otherwise H-passivated Si(110) surface, reaction AsH3(g) → AsH2* + H* (dissociative adsorption) at two bonded surface atoms (bare Si and bare Si), 1.25 nm² cell by HSE06-D3(BJ)//r²SCAN+rVV10 with a ωB97M-V cluster correction (remark: not checked against measurements) -> adsorption energy prior to reaction, negative for binding -0.88 eV, energy of the product relative to the separated reactants -2.62 eV